clean (110) surface of molybdenum, reaction Mo(PhEt)2 → Mo(PhEt)* + PhEt* (Mo(PhEt)2 = bis(ethylbenzene)molybdenum) at a full inhibitor layer of butanethiol (bound by BuSH → C4H9S* + ½ H2; 5.9 per nm²), less one molecule per cell,, 1.54 nm² cell by optB88-vdW//r2SCAN+rVV10 (remark: not checked against measurements; from a constrained structure, not a true saddle; the inhibitors move aside, over an unknown barrier) → activation barrier (from the adsorbed state) 8.88 eV
H-covered InN(0001)-2×2 with N adatoms, reaction In(CH3)3(g) + H* → In(CH3)2* + CH4(g) (exchange with a surface group; the molecule's C atom bonds to the surface group's H atom, and the rest of the molecule stays on the surface) at a surface N adatom, 1.30 nm² cell by HSE06-D3(BJ)//r2SCAN+rVV10 (remark: not checked against measurements) → activation barrier (from the adsorbed state) 1.21 eV, transition-state energy (relative to the separated reactants) 0.34 eV, reverse barrier (from the adsorbed products) 1.52 eV, overall barrier (largest rise from any state to a later one, desorption included) 1.21 eV
otherwise H-covered Si(001)-2×1, reaction F* + H* → HF(g) (recombinative desorption) at the two atoms of one dimer (Si-F and Ge-H), 2.36 nm² cell by HSE06-D3(BJ)//r2SCAN+rVV10 (remark: r2SCAN+rVV10 missed its lab check on barriers) → activation barrier 2.51 eV, reverse barrier (from the adsorbed products) 0.07 eV, overall barrier (largest rise from any state to a later one, desorption included) 2.70 eV
α-cristobalite SiO2(101) with 4.9 single silanols per nm², etch step (*CH2)2(*O)SiF + H(g) → (*CH2)(*O)SiF• + *CH3 (H• breaking the Si-C back bond, from the C side; CH2 in place of two of the site's O neighbours), 1.63 nm² cell by HSE06-D3(BJ)//r2SCAN+rVV10 (remark: this method missed its lab check on barriers; semilocal DFT tends to lower or remove radicals' barriers) → activation barrier (from the adsorbed state) 1.29 eV, transition-state energy (relative to the separated reactants) 1.26 eV, overall barrier (largest rise from any state to a later one) 1.29 eV
amorphous HfO2 with 6.7 OH per nm², reaction HfI4 → HfI3* + I*, 1.19 nm² cell by HSE06-D3(BJ)//r2SCAN+rVV10 (remark: r2SCAN+rVV10 missed its lab check on barriers; one patch of a glass that a learned potential made) → activation barrier (from the adsorbed state) 0.67 eV, transition-state energy (relative to the separated reactants) -2.76 eV
otherwise Cl-covered Si(001)-2×1, reaction NH3(g) → NH2* + H* (dissociative adsorption) at the two atoms of one dimer (bare Si and bare Si), 2.36 nm² cell by HSE06-D3(BJ)//r2SCAN+rVV10 (remark: r2SCAN+rVV10 missed its lab check on barriers) → activation barrier (from the adsorbed state) 1.17 eV, transition-state energy (relative to the separated reactants) -0.83 eV, reverse barrier 1.72 eV
otherwise H-covered 4H-SiC(0001) with bilayer steps, reaction SiH2Cl2(g) → SiHCl2* + H* (dissociative adsorption; SiHCl2 goes to the C atom and H to the Si atom) at an atom of a step's edge and the lower terrace's nearest (bare C and bare Si), 2.62 nm² cell by HSE06-D3(BJ)//r2SCAN+rVV10 (remark: r2SCAN+rVV10 missed its lab check on barriers; a barrierless path may exist; a lower path may exist) → activation barrier (from the adsorbed state) 0.02 eV, transition-state energy (relative to the separated reactants) -0.67 eV, reverse barrier 3.06 eV, overall barrier (largest rise from any state to a later one) 0.02 eV
a-Al2O3 (7.2 OH/nm²), reaction W(CO)6 → W(CO)5* + CO, 1.11 nm² cell by optB88-vdW//r2SCAN+rVV10 (remark: r2SCAN+rVV10 missed its lab check on barriers; includes a surface proton's move; one patch of a glass that a learned potential made; other bonds change too; the slab has a lower form) → activation barrier (from the adsorbed state) 1.25 eV
non-crystalline AlN, reaction Al-N + NH3 → Al-NH2 + H-N of one molecule with one Al-N bond, at the bond with the lowest transition state found by rev-vdW-DF2 on r2SCAN+rVV10 geometries (remark: barely checked against measurements; a learned potential made the glass; probably about 0.2 eV too low, to judge by coupled cluster on molecules; the search is unsure in glasses with a metal; the molecule may have easier ways to react; the attacked bond doesn't fully break; includes the molecule's move from another atom, where it may react more easily) → activation barrier (from the molecule's lowest state beside the bond) 0.11 eV
pristine bixbyite In2O3(111) surface, ligand transfer O* + SOCl2 → O-SOCl* + Cl*, which hands Cl to a top In atom (originally bonded to 5 O), 1.78 nm² cell by rev-vdW-DF2//r2SCAN+rVV10 (remark: not checked against measurements; the barrier may be largely the molecule's release from another site; the ligand ends on another atom) → activation barrier (from the adsorbed state) 0.60 eV, transition-state energy (relative to the separated reactants) -0.26 eV, reverse barrier 1.88 eV
bare (100) face of TiN, reaction HexSH → SH* + C6H13* (HexSH = hexanethiol), 1.16 nm² cell by r2SCAN+rVV10 (remark: this method missed its lab check on barriers; crowded by its periodic images) → activation barrier (from the adsorbed state) 0.96 eV, transition-state energy (relative to the separated reactants) -0.35 eV
clean (110) surface of tungsten, reaction MoOCl4 → MoOCl3* + Cl* at a full inhibitor layer of butylphosphonic acid (bound by BuPO3H2 → PC4H10O3* + ½ H2; 5.4 per nm²), less one molecule per cell,, 1.48 nm² cell by rev-vdW-DF2//r2SCAN+rVV10 (remark: not checked against measurements; the adsorbed precursor is ionized, so this holds only at about one per cell; the inhibitors move aside, over an unknown barrier; the reference layer relaxed to a lower form) → activation barrier (from the adsorbed state) 1.15 eV